DFT results

Task: estimate the MGGAC result for tetragonal Ti4IrCo in P4/mmm, no. 123 (+3.6% shear strain between [100] and [001]).
Answer: magnetic moment 0.09 μB/atom

Q: What does LDA give for monoclinic Hf2VSe4Te2 in C2/m, no. 12 (at 6 GPa)?
A: The magnetic moment is 0.16 μB/atom.

Task: estimate the B3LYP result for tetragonal Li2CdSiTe4 in I-42m, no. 121 (-0.75% uniaxial strain along [001]).
Answer: calculated smallest direct gap 2.427 eV

Q: What does r2SCAN give for tetragonal Mg2TiCd in P4/mmm, no. 123?
A: The density is 4.433 g/cm³, the mean distance to the nearest neighbour is 2.985 Å, the lattice constant a is 4.222 Å, the lattice constant c is 4.390 Å and the mean distance from the Cd site to its 12 nearest neighbours is 3.025 Å.

Task: estimate the PBEsol result for Ga7N5P2 in I-4m2 (-1% uniaxial strain along [001]).
Answer: volume 13.5 Å³/atom

Q: What does r2SCAN give for trigonal Pu2O2Se in P-3m1, no. 164?
A: The largest spin moment on one atom is 4.963 μB.

Task: estimate the r2SCAN result for MoPd2 in Immm.
Answer: formation energy -0.09 eV/atom

Q: What does PET-MAD-S 1.6 (machine-learned potential) give for rhombohedral ordered Sn0.5Ge1.5C5 in R3m, no. 160?
A: The lowest optical phonon at the zone centre (negative if imaginary) is 43.60 cm⁻¹.